Simulation summary

In12Ir6Ba [R-3m] by DFT-r2SCAN => imaginary part of the interband dielectric function at 3 eV 11, imaginary part of the interband dielectric function at 5 eV 8.0